Crystal	Space group	Method	Mean interatomic distance between silver and its 7 nearest neighbouring atoms [Å]
AgAu5In4Sb4	P-1	r2SCAN	2.866